Computed values

Compound	Space group	System	Functional	Remark	Result
HfSiO4	Cmmm	(010) surface, 9.8 Å film	GGA-PBEsol	-	electron affinity 5.57 eV
CrNbC₂	-	slab cut parallel to the (11-20) plane, thickness ≈ 7 Å, indices referred to the ordered cell, Hf substituted for the outermost Cr	revPBE	doubtful	work function 3.41 eV